Q: What does r2SCAN+rVV10 give for LaErCl6 (P-3) (remark: 4f moments left out)?
A: The total magnetic moment per atom is 0.00 Bohr magnetons per atom.

Q: What does HSE06+D3 give for CdAl2PoTe3 (P1)?
A: The total magnetic moment per atom is 0.00 Bohr magnetons per atom.

Task: estimate the r2SCAN result for cubic Hf2OsRe (Fm-3m).
Answer: total magnetic moment per atom 0.00 Bohr magnetons per atom

Task: estimate the r2SCAN result for monoclinic Co2Mg3Sm4 (P2/m) (remark: 4f moments left out; the magnetic order is undecided).
Answer: total magnetic moment per atom 0.00 Bohr magnetons per atom